First-principles data

Q: What does vdW-DF2 give for Cu2 Ni5 Ru1 (#71) (remark: doubtful: it includes the strain energy of another functional's geometry)?
A: The E$_f$ is 0.15 eV atom⁻¹.

Q: What does SevenNet-l3i5 (machine-learned potential) give for Cl4 H1 Na5 (#139)?
A: The E$_f$ is -1.48 eV atom⁻¹.

Task: estimate the HSE result for ordered In$_{1.5}$Ga$_{0.5}$SbBi (#5) (remark: doubtful: it includes the strain energy of another functional's geometry).
Answer: E$_f$ -0.14 eV atom⁻¹

Task: estimate the WC result for Ag1 O2 Pt1 (#10) (remark: doubtful: it includes the strain energy of another functional's geometry).
Answer: E$_f$ -0.34 eV atom⁻¹

Task: estimate the vdW-DF result for Cd1 In1 P1 Se1 (#160) (remark: doubtful: it includes the strain energy of another functional's geometry).
Answer: E$_f$ -0.41 eV atom⁻¹

Q: What does rev-vdW-DF2 give for S6 Sn2 Ti1 (#148)?
A: The E$_f$ is -0.75 eV atom⁻¹.

Q: What does r²SCAN give for La2Ru4AlIn3B2 (I4mm)?
A: The E$_f$ is -0.52 eV atom⁻¹.

Q: What does r²SCAN give for Al4 Co1 Cu3 (#123)?
A: The E$_f$ is -0.30 eV atom⁻¹.

Task: estimate the r²SCAN result for Nb2 S8 Sn1 Ti1 (#8) (remark: doubtful: it includes the strain energy of another functional's geometry).
Answer: E$_f$ -1.08 eV atom⁻¹

Task: estimate the r2SCAN+SOC result for Ba2HgSb2 (Cmc21) (remark: doubtful: it includes the strain energy of another functional's geometry).
Answer: E$_f$ -1.04 eV atom⁻¹

Task: estimate the vdW-DF-cx result for In1 Sc2 Zr1 (#139) (remark: doubtful: it includes the strain energy of another functional's geometry).
Answer: E$_f$ -0.25 eV atom⁻¹

Q: What does HSE give for TiSi2C3 (P3m1) (remark: doubtful: it includes the strain energy of another functional's geometry)?
A: The E$_f$ is -0.21 eV atom⁻¹.

Task: estimate the r²SCAN result for Rh1 Sb2 Ti5 (#140).
Answer: E$_f$ -0.58 eV atom⁻¹

Q: What does HSE give for Ca1 Hg1 O2 (#194)?
A: The E$_f$ is -1.77 eV atom⁻¹.

Task: estimate the r²SCAN result for Fe9 Lu1 Y2 (#166).
Answer: E$_f$ -0.01 eV atom⁻¹

Q: What does AM05 give for Sc2Mn3Al (R-3m) (remark: doubtful: it includes the strain energy of another functional's geometry)?
A: The E$_f$ is -0.21 eV atom⁻¹.

Q: What does optPBE-vdW give for C1 P1 Sc3 (#63) (remark: doubtful: it includes the strain energy of another functional's geometry)?
A: The E$_f$ is -0.99 eV atom⁻¹.

Q: What does optB88-vdW give for ordered Fe$_3$Ga$_{0.2}$Al$_{0.8}$ (#123) (remark: doubtful: it includes the strain energy of another functional's geometry)?
A: The E$_f$ is -0.17 eV atom⁻¹.

Task: estimate the SevenNet-l3i5 (machine-learned potential) result for Ag2 Cr2 S6 Sb1 (#12).
Answer: E$_f$ -0.42 eV atom⁻¹

Task: estimate the HSE result for ordered Sn$_{0.5}$Ge$_{0.25}$Si$_{0.25}$ (#6) (remark: doubtful: it includes the strain energy of another functional's geometry).
Answer: E$_f$ 0.13 eV atom⁻¹

Task: estimate the rVV10 result for a nanosheet of Mo3 Nb2 Se10 (#8) (1-layer).
Answer: E$_f$ -0.58 eV atom⁻¹

Q: What does rev-vdW-DF2 give for a nanosheet of ordered Sn$_{0.5}$Ge$_{0.5}$Bi$_2$Se$_4$ (#8) (1-layer)?
A: The E$_f$ is -0.31 eV atom⁻¹.

Task: estimate the mBEEF result for Ni3 Pt1 Sc4 Se14 (#166) (remark: doubtful: it includes the strain energy of another functional's geometry).
Answer: E$_f$ -0.84 eV atom⁻¹

Task: estimate the r²SCAN result for ordered Mg$_{0.25}$Cd$_{0.75}$O (#65).
Answer: E$_f$ -1.62 eV atom⁻¹